ZnGaInO₄ (P2/m), complex of an oxygen vacancy defect and an oxygen vacancy defect, cation-ordered structure, O site coordinated by 3 In + 1 Zn (mean distance 2.12 Å) and O site coordinated by 3 In + 1 Zn (mean distance 2.12 Å), total magnetic moment 1 μB for q = +1 and 0 μB for q = 0, metastable configuration at q = 0 by DFT-r2SCAN (remark: one charge is never the lowest (negative U); one charge would lose its carrier to a band; this method missed its lab check) -> E(+1/0) - E_VBM 1.98 eV, E_CBM - E(+1/0) -0.19 eV
InMe3 adsorbed on bare Cu2O(111), coverage 0.81 per nm², intact by ωB97M-V//r2SCAN+rVV10 (remark: not checked against measurements; partly dissociated, with a bond stretched by over 18%; the surface is metastable, as it has a lower form) -> electronic adsorption energy ΔE_ads, exothermic negative -2.23 eV
TiN (Fm-3m), in shear on (111) along [-1-12], other stresses relaxed by DFT-r2SCAN (remark: not checked against measurements; in r2SCAN an instability sets in before the peak) -> engineering shear strain γ_m corresponding to the stress maximum 24.5 %
Ir_5 cluster on monolayer WSe₂, prior to any reaction with the substrate by rev-vdW-DF2 (remark: the same calculation in r2SCAN+rVV10 missed its lab check) -> energy of the heaped or upright form less the flat-lying form -1.80 eV
Ni(PF₃)₄ on Al/Ni-terminated NiAl(110) at an initial Al adatom coverage of 12.2 × 10¹⁴ cm⁻², A = 1.64 nm² by r2SCAN+rVV10//rev-vdW-DF2 (remark: the same calculation in rev-vdW-DF2 missed its lab check on clean surfaces) -> adsorbate binding energy (negative = attractive) -0.52 eV, change in adsorption energy relative to the clean surface (positive = weaker binding) 0.00 eV
Pca2_1 ZrO₂ (011) slab in vacuum (8 cation layers), P along c, adsorption of 2 OH⁻ on the P+ surface and 2 H⁺ on the P− surface per 38 Å² by r2SCAN+rVV10 (remark: the same calculation in HSE06 missed its lab check; sensitive to the arrangement of H; the k-mesh can miss a band edge) -> E_vac − E_VBM(bulk) at the positive polar surface 5.86 eV, ionisation energy from the bulk band edge (polarisation's negative face) 5.30 eV
Si(111) with every top Si atom bearing a single Cl, etch step Cl2(g) → Cl (held as an anion, near the surface but with no covalent bond to it) + Cl (on its neighbour Si and a further Si), with the surface's Si-Si parted (the first reaction of Cl2 near the Si-Si back bond of (*Si)3SiCl), cell area 1.15 nm² by r2SCAN+rVV10 -> ZPE correction to the activation energy from the adsorbed state -0.01 eV, zero-point contribution to the energy of the transition state above the separated reactants 0.00 eV, ZPE correction to the adsorption energy before reaction 0.01 eV, zero-point energy correction to the reaction energy, from separated reactants to product 0.02 eV
the reaction CH3CH(CH2)NCH* → CH3CH(CH)NCH* + H* on Al/Co-terminated CoAl(110) by r2SCAN+rVV10//rev-vdW-DF2 (remark: the same calculation in rev-vdW-DF2 missed its lab check; the slab's lower magnetic state isn't used) -> reaction barrier measured from the adsorbed reactant 0.64 eV
amorphous In-Ga-Zn oxide (In:Ga:Zn = 5:1:3), Zn atom (bonded to 4 O at 1.90 to 1.99 Å), defect-free, quenched sample 1 by r2SCAN with semicore states (remark: such values missed their lab check; a learned potential made the glass) -> zinc-67 quadrupolar coupling C_Q -15.9 MHz
N-doped amorphous In-Zn-O (one N_O, In:Zn = 1:1), total charge 0, r(N–Zn) = 1.92 Å, r(N–In) = 2.08 Å and 2.14 Å by DFT-r2SCAN (remark: a learned potential made the glass) -> q_Bader of that N -1.12 e
CH3CCH adsorbed on Si-terminated IrSi(011) (axes b < a < c) by rev-vdW-DF2 (remark: this method missed its lab check) -> adsorbate binding energy (negative = attractive) -2.16 eV, ΔE_form (ref. CH₄(g) and H₂(g)) 2.68 eV
Wulff-shaped particle of tetragonal (P42/nmc) HfO2, with water at a chemical potential of -1.5 eV from a free molecule's energy at 0 K, from bulk and surface energies alone by PBEsol on r2SCAN+rVV10 geometries (remark: the same calculation in r2SCAN+rVV10 missed its lab check; rough under about 2 nm) -> equivalent sphere diameter below which it is more stable than the monoclinic (P21/c) phase (at that phase's density) 0.85 nm
interstitial N atom beneath the Ru(0001) surface, least tightly bound of 3 adsorbed N per cell (5.2 per nm²), incorporated at its most favorable site 2.15 to 4.3 Å into the slab, with the others kept on the surface by rev-vdW-DF2 (remark: this method missed its lab check on pure metals) -> energy referenced to nitrogen adsorbed on the surface 2.18 eV
alpha-Al₂O₃ (R3̄c), yttrium substitutional on aluminum by DD-RSH-CAM -> d_NN(Y–O) at q = +2 2.00 Å, off-center displacement of Y (charge state +2) 0.51 Å, d_NN(Y–O) at q = +1 2.07 Å, off-center displacement of Y (charge state +1) 0.33 Å, d_NN(Y–O) at q = 0 2.06 Å, off-center displacement of Y (charge state 0) 0.30 Å
In-Ga-Zn oxide (amorphous, 2:3:1 metal atomic ratio), O atom (bonded to 1 In, 1 Ga and 1 Zn; 3.93 Å from the defect) at an O vacancy holding two H (charge +2; as one H on metal and a hydroxyl; the missing O was bonded to 1 In and 2 Ga; nearest metals Ga at 2.0 Å, In at 2.0 Å, Ga at 2.5 Å, Zn at 3.5 Å and Ga at 3.5 Å) by LAK on r2SCAN geometries (remark: such values missed their lab check; a learned potential made the glass) -> ¹⁷O C_Q 5.63 MHz
clean MgO(100), N atom (bonded to 2 C and Ti, and to Mg of the surface; N-C 1.46 Å, N-Ti 2.05 Å, N-surface Mg 2.32 Å; one of 2 alike) of intact adsorbed Ti(NMe2)4, adsorption density 0.71 nm⁻² by r2SCAN+rVV10 -> height relative to the topmost heavy atom of the surface before adsorption 2.5 Å
InP, interstitial magnesium diffusion, path: the lowest for long-range travel, charge +2 by DFT-r2SCAN (remark: this method missed its lab check) -> E_m(ΔV/V_0 = -1.5%, hydrostatic strain) 1.023 eV, E_m(ΔV/V_0 = +1.5%, hydrostatic strain) 0.998 eV, E_m at -2% biaxial (001) in-plane strain, most favourable orientation 1.016 eV, E_m at +2% biaxial (001) in-plane strain, most favourable orientation 0.984 eV, minimum hopping barrier among orientations at ε = -1% under uniaxial stress σ ∥ [110] 1.002 eV, minimum hopping barrier among orientations at ε = +1% under uniaxial stress σ ∥ [110] 0.996 eV
zinc blende GaN with Mg on 8.33% of the cation sites and Hf on 8.33% of the cation sites, stress-free, one quasi-random Ga40Mg4Hf4N48 cell by r2SCAN+rVV10 (remark: not checked against measurements) -> a 4.543 Å
anatase TiO2 (I41/amd), Fe on Ti's site, charge +1, spin 3/2, about D2d symmetry, nucleus: Ti with 6 O at 1.88 to 2.01 Å, 3.04 Å from the atom with the most spin, mean of 4 alike by DFT-HSE06 (remark: a lower, rearranged state exists) -> Voronoi atomic spin population ρ 0.004 electrons, s-projected spin magnetization within the atom's PAW sphere 0.001 electrons, p contribution to the site's PAW-sphere spin magnetisation 0.001 electrons, d-orbital spin population in the atom's PAW sphere 0.003 electrons
HNEt2 adsorbed on a free monolayer of MoS2, 0.72 intact molecules per nm² by r2SCAN+rVV10 -> Q_Bader(adsorbate), net 0.02 e, change in vacuum level on adsorption 0.08 eV
gaseous SO2Cl2, name: sulfuryl chloride by ωB97M-V without VV10//ωB97X-D3(BJ) -> total dipole moment 1.98 D
bare (010) surface of NiSi (space group Pnma, b < a and b < c), O atom (bonded to N, and to Si of the surface) of intact adsorbed Co(CO)3(NO), adsorption density 0.89 nm⁻² by r2SCAN on r2SCAN+rVV10 geometries (remark: the thin slab distorts; the surface is metastable, as it has a lower form; partly dissociated, with a bond stretched by over 18%; a bond of the surface opens) -> ground-state q_Bader(O) -0.97 e, O Bader charge (core-hole state, incl. hole charge) -0.63 e, extra electrons in the adsorbate's Bader volumes with the core hole relative to the ground state (overestimate of charge transfer) 0.67
gas-phase dissociative ionization e⁻ + SeH(NMe2) → Se(NMe2) + H⁺ + 2 e⁻ by CCSD(T)//ωB97X-D3(BJ) (remark: not checked against measurements) -> minimum energy thermochemically required for the reaction at 0 K 16.37 eV
e + AlH(C2H3) → AlH + C₂H₃⁻ (dissociative attachment, gas phase) by CCSD(T)//ωB97X-D3(BJ) (remark: not checked against measurements) -> minimum energy thermochemically required for the reaction at 0 K 1.63 eV
GaN, complex of a nitrogen vacancy defect and an iron substitutional on gallium, charge +1, spin 5/2, about Cs symmetry, nucleus: N with 1 Fe at 1.94 Å and 3 Ga at 1.95 to 1.96 Å, 1.94 Å from the atom with the most spin by DD-PBE0 on HSE06 geometries -> isotropic hyperfine parameter A_iso of ¹⁴N 4.59 MHz, b(¹⁴N) in A∥ = a + 2b 0.85 MHz, ¹⁴N NQCC -0.55 MHz, Voronoi atomic spin population ρ 0.184 electrons
Al monovacancy on the Y termination of C15-type Al₂Y(100), bulk-terminated, minimum-surface-energy termination by DFT-PBEsol (remark: not checked against measurements; its lowest form is Y vacancy plus Y on Al's site; this ideal face wouldn't be stable in equilibrium) -> effective formation energy with chemical potentials set by the stoichiometric bulk crystal at 300 °C 0.41 eV
Cu(111)-adsorbed SiOCH(CH₂N(CH₃)₂)(CH₃) by r2SCAN+rVV10//rev-vdW-DF2 (remark: the same calculation in rev-vdW-DF2 missed its lab check) -> E_form relative to CH₄, NH₃, H₂O, SiH₄ and H₂ gases 3.48 eV
c-In₂O₃, ruthenium substitutional on indium, ground-state structure at each charge state q by DD-r2SCAN (remark: not checked against measurements) -> E(+2/+1) - E_VBM 1.75 eV, pressure coefficient of ε(+2/+1) − E_V -9 meV/GPa, d(E_C − E_T)/dp, +2/+1 level 45 meV/GPa
NiW₂B₂ (Immm), crystal structure from r²SCAN, cell edges a, b, c in order of increasing length by r2SCAN with spin–orbit coupling -> Sharvin conductance per unit area through the (111) plane 0.264 ×10¹⁵ S/m²
alpha-quartz SiO₂ (P3₂21), complex of a hydrogen interstitial and a fluorine substitutional on oxygen, charge -1, spin 1/2, about C1 symmetry, nucleus: O with 2 Si at 1.61 to 1.65 Å, 1.65 Å from the atom with the most spin by r2SCAN on HSE06 geometries (remark: this charge is never the stable one) -> ¹⁷O C_Q -5.64 MHz, Voronoi atomic spin population ρ 0.014 electrons
gas-phase dissociative electron attachment e⁻ + Ti(NMe2)(OH)2 → Ti(OH)2 + NMe2⁻ by r2SCAN-D4//ωB97X-D3(BJ) (remark: not checked against measurements) -> minimum energy thermochemically required for the reaction at 0 K 3.10 eV
reaction 1/2 Ru(s) + N2O(g) → 1/2 RuO2(s) + N2(g) by RPBE//rev-vdW-DF2 (remark: not checked against measurements) -> ΔE_rxn (electronic) -1.65 eV, thermodynamic driving force as ΔG of reaction at 200 °C, each gas at 1 bar -1.60 eV, thermodynamic driving force as ΔG of reaction at 300 °C, each gas at 1 bar -1.58 eV, thermodynamic driving force as ΔG of reaction at 400 °C, each gas at 1 bar -1.56 eV